SiO2(101) (α-cristobalite, 4.9 single silanols/nm²), band of the Si-O stretch of OH bonded to Si (mixed with the motion of the slab's own bonds; 3 modes per cell) at the reacting site after the step Mo(CO)6 → Mo(CO)5* + CO, 1.6 nm² surface cell / r2SCAN+rVV10 (remark: not checked against measurements; the product may have lower forms) / IR intensity per cell with the field normal to the surface: 140 km/mol